| Formula | Space group | Case | Method | Remark | Magnetization M [Bohr magnetons per atom] |
|---|---|---|---|---|---|
| Zr2CrN3 | Immm | (010) surface, 6.7 Å film | HSE06 | - | 0.50 |
| MnNi5 | Cmmm, #65 | (010) surface, 20.9 Å thick | LDA | - | 0.89 |
| Co4Pt2Cu | R-3m, #166 | (11-20) surface, 3.9 Å thick | optB88-vdW | - | 1.16 |
| MnAuO3 | P21/m | - | PBEsol | not the ground state | 0.78 |
| La2FeSnO6 | R-3, #148 | (11-20) surface, 11.6 Å thick | PBEsol | not the ground state | 0.40 |
| PtNiCu3 | Imm2, #44 | (010) surface, 5.3 Å thick | HSE06 | - | 0.19 |
| CoPtCu | I4mm | - | HSE06 | - | 0.81 |
| spinel MnO2 | - | (001) surface, 6.0 Å thick | r2SCAN+rVV10 | not the ground state | 1.00 |